clean (110) surface of tungsten, C atom (bonded to H, 2 C and Ru, and to W of the surface; one of 2 alike) of intact adsorbed Ru(EtCp)2, surface coverage 0.88 nm⁻²
functional: RPBE ΔSCF on r2SCAN+rVV10 geometries
remark: not checked against measurements; partly dissociated, with a bond stretched by over 18%
ΔEB(C 1s) after adding the work function Φ of the adsorbate-free surface, relative to C bound to H, 2 C and Ru in gaseous (EtCp)2Ru (1.43, 1.43 and 2.18 Å from its non-H neighbors): -0.62 eV

Ir (Fm3̄m), (301)-oriented surface, stepped surface with (100) terraces, unreconstructed
functional: PBEsol
remark: not checked against measurements
work function Φ: 5.25 eV
experiment: Ir (fcc (A1), Fm-3m): work function = 5.4 eV